Calculated properties

r2SCAN+rVV10 gives the P21/c monoclinic phase of ZrO2 with Cr dopants at 6.25% of cation sites and charge-neutralizing O vacancies at 1.56% of sites (no applied stress, one SQS realization with cell contents Zr30Cr2O63) an effective coordination number of chromium of 5.3, a mean bond length around Cr of 1.998 Å, an effective coordination number of zirconium of 6.6, a mean bond length around Zr of 2.136 Å, an effective coordination number of oxygen of 3.4 and a mean bond length around O of 2.129 Å.